Calculations on Ti on Hf's site in HfZrO4 in Pc (polar orthorhombic phase, Hf and Zr in alternate (001) planes, charge -2, spin 1, about C1 symmetry, nucleus: Hf with 7 O at 2.06 to 2.23 Å, 3.46 Å from the atom with the most spin) with r²SCAN on HSE06 geometries (remark: hardly checked against measurements for such a metal; the isotropic part lacks core polarization) yield an isotropic hyperfine coupling constant of ¹⁷⁷Hf of 3.88 MHz and a dipolar ¹⁷⁷Hf hyperfine coupling constant T (A∥ = a$_{iso}$ + 2T) of -0.18 MHz.